Calculated properties

- BaAg in Cmcm: DFT (PBEsol) E_f -0.24 eV atom⁻¹
- triclinic copper tungstate in P-1: hybrid DFT (HSE06) E_f -1.66 eV atom⁻¹; vs experiment: formation enthalpy = -1105 kJ/mol (298 K)
- Zn11Mn6Fe6O32 in R-3m: r2SCAN+U E_f -1.75 eV atom⁻¹
- KLiBaCaH6 in F-43m: DFT (r2SCAN) E_f -0.49 eV atom⁻¹